Computed values

fluorinated monoclinic HfO$_2$($\bar{1}$11) surface (18.3 F/nm²), surface Hf atom (bonded to 3 O and 4 F, and to C of the adsorbate; 2.2 Å below the adsorbate-free surface's top heavy atom) beside intact adsorbed AlEt3, coverage 0.76 × 10¹⁴ cm⁻²
functional: r2SCAN on r2SCAN+rVV10 geometries
remark: the surface is metastable, as it has a lower form; partly dissociated, with a bond stretched by over 18%; a bond of the surface opens
atoms-in-molecules (AIM) charge on Hf in the ground state: 2.62 e